Computed values

Crystal; Space group; Case; Method; Remark; Result
VHf3NbC5 (vanadium hafnium niobium carbide); #44; -; PBEsol+DMFT; -; "largest lasting moment of a d shell in the paramagnet 0.199 μB; largest instantaneous moment of a d shell 1.766 μB; mass enhancement of the quasiparticles 1.132"
Ti6PdIn; Pm-3; Au substituting for Pd, 1 in 4; PBEsol+DMFT; -; "largest lasting moment of a d shell in the paramagnet 0.229 μB; largest instantaneous moment of a d shell 1.677 μB"
YMn6Ge6 (yttrium manganese germanide); #191; Ge-site As (site 2 of 3), As doping level: 16.7%; PBEsol+DMFT; -; "largest lasting moment of a d shell in the paramagnet 2.016 μB; largest instantaneous moment of a d shell 2.690 μB"
Mn2CoGe (manganese cobalt germanide); #216; Co-site Pd, 1 out of 8; PBEsol+DMFT; -; "largest lasting moment of a d shell in the paramagnet 3.338 μB; largest instantaneous moment of a d shell 3.538 μB"
intermetallic Ti6Pt7Al16; #225; -; PBEsol+DMFT; -; "largest lasting moment of a d shell in the paramagnet 0.068 μB; largest instantaneous moment of a d shell 1.651 μB"
AgMnSe2 (silver manganese selenide); #164; (10-10) slab, 13.0 Å thick; PBEsol+DMFT; -; "largest lasting moment of a d shell in the paramagnet 4.056 μB; largest instantaneous moment of a d shell 4.156 μB"
intermetallic Y2Co5Ni5; #47; Ni-site Pd (next to 4 Co and 4 Ni), 1 out of 10; PBEsol+DMFT; -; "largest lasting moment of a d shell in the paramagnet 0.871 μB; largest instantaneous moment of a d shell 1.628 μB"
intermetallic CoCu4Al2; #166; -; PBEsol+DMFT; -; "largest lasting moment of a d shell in the paramagnet 0.305 μB; largest instantaneous moment of a d shell 1.389 μB"
PbMn2I6 (lead manganese iodide); #12; -; PBEsol+DMFT; -; "largest lasting moment of a d shell in the paramagnet 4.879 μB; largest instantaneous moment of a d shell 4.891 μB"
intermetallic CrCuAl2; #123; Cr-site Fe, 1 out of 8; PBEsol+DMFT; -; "largest lasting moment of a d shell in the paramagnet 1.827 μB; largest instantaneous moment of a d shell 2.528 μB"
RhPt2ZnO6; Cmmm; -; PBEsol+DMFT; -; "largest lasting moment of a d shell in the paramagnet 0.219 μB; largest instantaneous moment of a d shell 1.229 μB"
WMo2VSe8 (tungsten molybdenum vanadium selenide); #156; Mo-site Bi (site 2 of 2), 1 out of 6; PBEsol+DMFT; -; "largest lasting moment of a d shell in the paramagnet 0.642 μB; largest instantaneous moment of a d shell 1.894 μB"
Ba6Ni5O15 (barium nickel oxide); #155; Ni-site Pd (site 2 of 3), 1 out of 5; PBEsol+DMFT; -; "largest lasting moment of a d shell in the paramagnet 1.915 μB; largest instantaneous moment of a d shell 1.943 μB"
BaFeCoP2 (barium iron cobalt phosphide); #119; neutral Ba vacancy, 25-atom supercell; PBEsol+DMFT; -; "largest lasting moment of a d shell in the paramagnet 0.155 μB; largest instantaneous moment of a d shell 1.718 μB"
intermetallic TaPd2; #139; (001) slab, 4.2 Å thick; PBEsol+DMFT; -; "largest lasting moment of a d shell in the paramagnet 0.023 μB; largest instantaneous moment of a d shell 0.819 μB; mass enhancement of the quasiparticles 1.022"
Ca2Ru2O7 (calcium ruthenium oxide); #141; Ru-site Zn, 1 out of 8; PBEsol+DMFT; -; "largest lasting moment of a d shell in the paramagnet 1.740 μB; largest instantaneous moment of a d shell 2.293 μB"
Zr3Mn3Ge2Si; #189; (10-10) slab, 11.3 Å thick; PBEsol+DMFT; -; "largest lasting moment of a d shell in the paramagnet 2.901 μB; largest instantaneous moment of a d shell 3.227 μB"
V4AuC2S; #187; -; PBEsol+DMFT; -; "largest lasting moment of a d shell in the paramagnet 0.178 μB; largest instantaneous moment of a d shell 1.806 μB"
BaCo6As4 (barium cobalt arsenide); #139; (101) slab, 3.7 Å thick; PBEsol+DMFT; -; "largest lasting moment of a d shell in the paramagnet 0.778 μB; largest instantaneous moment of a d shell 1.604 μB"
Nb2WTiO8; Cmmm; -; PBEsol+DMFT; -; "largest lasting moment of a d shell in the paramagnet 0.129 μB; largest instantaneous moment of a d shell 1.419 μB; mass enhancement of the quasiparticles 1.083"
NiTeO4; Imma; (110) surface, 6.4 Å film; PBEsol+DMFT; not the ground state; "largest lasting moment of a d shell in the paramagnet 1.011 μB; largest instantaneous moment of a d shell 1.372 μB"
intermetallic FeNi4Zn3; #123; -; PBEsol+DMFT; -; "largest lasting moment of a d shell in the paramagnet 2.303 μB; largest instantaneous moment of a d shell 2.623 μB"
MnPd5As (manganese palladium arsenide); #123; neutral Mn interstitial, 28-atom supercell; PBEsol+DMFT; -; "largest lasting moment of a d shell in the paramagnet 4.257 μB; largest instantaneous moment of a d shell 4.318 μB"
intermetallic TiFePt2; #123; neutral Fe vacancy, 32-atom supercell; PBEsol+DMFT; -; "largest lasting moment of a d shell in the paramagnet 2.065 μB; largest instantaneous moment of a d shell 2.467 μB"